We ran DFT-r2SCAN on Ga2LaYO6 (R32) (remark: doubtful: the cell and its end members may not have kept one structure) and found that its energy relative to the composition-weighted average of GaYO3 and GaLaO3 in their R-3c forms is 12.51 meV/atom.